* N DB with two Si back bonds near the Si3N4/GaN interfaces on the polar faces, 3.3 Å into the amorphous Si3N4 from interface 2, the N face, (000-1), of GaN against Si3N4, total charge 0, reaction: N• + H2 → N-H + H: LC-ωPBE (remark: one path at one site in one model; the released atom ends up bonded, not free; not checked against measurements) initial-state energy, EIS, with the lone neutral dangling bond and H2 in the gas phase as the energy zero 0.32 eV, total-energy change from separated reactants to separated products -0.05 eV
* SiO2 on biaxially strained Si0.5Ge0.5(001) (in-plane lattice constant of Si), Si dangling bond (backed by two Si and one Ge, a model of the Pb1 centre) near the interface, 1.0 Å into the Si0.5Ge0.5 from interface 1, total charge 0, reaction: Si• + H2 → Si-H + H: HSE06 (remark: one path at one site in one model; this method missed its lab check) initial-state energy, EIS, with the lone neutral dangling bond and H2 in the gas phase as the energy zero 0.17 eV, transition-state energy, ETS, with the bare neutral dangling bond and H2 in the gas phase as the energy zero 1.39 eV, EFS − E(DB⁰) − E(H2, gas) 1.23 eV, total-energy change from separated reactants to separated products 1.21 eV